Compound & Space group & Case & Method & Result \\
\hline
Ta$_{6}$MnFe$_{17}$Ga$_{8}$ & I4mm & - & r2SCAN & formation energy from the elements -0.12 eV atom⁻¹ \\
TlSnO$_{3}$ & Pm-3m & - & r²SCAN+rVV10, from the Fermi surface & average plasma frequency ω$_{p}$ 3.60 eV \\
Na$_{9}$CoSi$_{6}$O$_{18}$ & R-3 & - & the Bethe-Salpeter equation (on r²SCAN's bands) & BSE binding energy of the lowest singlet exciton 3.922 eV; splitting between the lowest singlet and the first non-dark singlet 3120 meV; singlet–triplet exchange splitting of the lowest exciton 773.3 meV \\
BaZnCl$_{2}$F$_{2}$ & Cmc2$_{1}$ & (010) slab & r2SCAN & E$_{vac}$ − E$_{VBM}$ 7.53 eV \\
OsIr$_{3}$Al$_{4}$ & R-3m & (10-11) slab & r2SCAN & γ$_{surf}$ 2.96 J m-2 \\
NaSc2ZrO2N2 & R-3m, rhombohedral & - & r²SCAN+rVV10 & spectral width of the transparent region above the lowest plasmon frequency 0.91 eV; energy width of the hyperbolic regime 0.41 eV; C*$_{ab}$ 63; L* 58; CIELAB a* 51; b* color value (+ yellow, − blue) 38 \\
2H-SnS$_{2}$ & P-3m1 & - & G0W0@r²SCAN (with r²SCAN's spin-orbit coupling added) & lowest direct bandgap relative to the fundamental bandgap (one-shot GW with spin-orbit interaction) 0.40 eV \\
Ba$_{3}$HfTa$_{2}$Se$_{9}$ & P6$_{3}$/mmc & - & r²SCAN+U & ρ 6.69 g cm⁻³; formation energy with respect to competing phases 57 meV atom⁻¹ \\
ScHfZrN3 & Imm2 & elements: metals & r2SCAN & energy cost of the most favourable interchange of two atoms of different species 0.00 eV \\
SnGe$_{2}$Si & I-42d & (100) slab & r2SCAN & E$_{vac}$ − E$_{VBM}$ 5.02 eV \\
Rb4Te3S3 & P1 & (100) surface & r²SCAN+rVV10 & γ$_{surf}$ 0.29 J m-2 \\
LiLaInNbN$_{4}$ & I-4 & - & HSE06 & calculated min. direct gap 3.56 eV; calculated band gap with SOC 3.05 eV \\